Simulation summary

Calculations on CsNaS (P4/nmm) (at a pressure of 0.5 GPa) with DFT (PBEsol) yield an effective mass of electrons of 0.38 mₑ. With DFT (LDA), we obtain for NaTiSe₂ (R3̄m) a theoretical bandgap energy of 0.00 eV.